monoclinic Rb2AuCuTe2 in C2/m, #12 by revTPSS → computed smallest direct gap 1.563 eV
orthorhombic ScHfGe4 in Amm2, #38 by DFT-PBEsol → volume 17.5 Å³ per atom
orthorhombic ordered Hf0.5Zr2.5GaO in Amm2, #38 by DFT-PBEsol → formation energy -1.44 eV per atom
monoclinic MgZn2InGaO6 in Pm, #6 by MACE-MPA-0+D3(BJ) (machine-learned potential) → volume 12.1 Å³ per atom